crystal & space group & functional & volume [Å³/atom] \\
\hline
RbNa5O3 & P3m1 & PBE & 18 \\